Crystal  System  Theory  Remark  Result
Ge(110), with one F on each top Ge atom  etch step (*Ge)(*GeF)2GeF + H2O(g) → (*Ge)(*GeF)GeF(OH) + *GeHF (H2O breaking the Ge-Ge chain bond), 1.36 nm² cell  HSE06-D3(BJ)//r2SCAN+rVV10  not checked against measurements  adsorption energy ΔE_ads of the unreacted species (more negative = more strongly bound) -0.48 eV; reaction energy from separated reactants to product 0.64 eV
α-cristobalite SiO2(101) surface with 4.9 single silanol groups/nm²  reaction O-Zr(NEtMe)3* + NH2 → O-Zr(NEtMe)2(NMeCHMe)* + NH3 (hydrogen abstraction by a radical; following O-H* + Zr(NEtMe)4 → O-Zr(NEtMe)3* + HNEtMe; the grafted Zr is bonded to one O and one OH of the surface), calculated in a cell of 1.63 square nanometers  RPBE//r2SCAN+rVV10  not checked against measurements; no other adsorption site was searched  binding energy of the reactant to the surface (negative if bound) -0.13 eV